DFT (r2SCAN) predicts that trigonal C3HfTi2 (P-3m1) has a formation energy of -1.0 eV per atom.